First-principles data

## WHf<sub>5</sub>Sr<sub>24</sub>O<sub>36</sub> [P-3, No. 147], (1-20) surface
r2SCAN meta-GGA results
work function: 1.99 eV

## Pd<sub>6</sub>TiCa [P4/mmm, No. 123], (113) surface
r2SCAN meta-GGA results
work function: 4.02 eV

## Zr<sub>7</sub>N<sub>8</sub> [P-1, No. 2], (120) surface
r2SCAN meta-GGA results
work function: 2.34 eV

## Ba<sub>3</sub>N [P6<sub>3</sub>/mcm, No. 193], (21-30) surface
r²SCAN+rVV10 results
work function: 2.56 eV

## FeZnGe<sub>2</sub>O<sub>6</sub> [C2/c, No. 15], (010) surface
r2SCAN meta-GGA results
work function: 4.23 eV

## Ni<sub>5</sub>Ca [P6/mmm, No. 191], (20-21) surface, NSP calculation
r2SCAN meta-GGA results
work function: 3.85 eV

## NiFe<sub>2</sub> [Cmcm, No. 63], (151) surface
r2SCAN meta-GGA results
work function: 4.47 eV

## Sc<sub>3</sub>HgS [No. 62], (203) surface plane
r²SCAN+rVV10 results
work function: 3.53 eV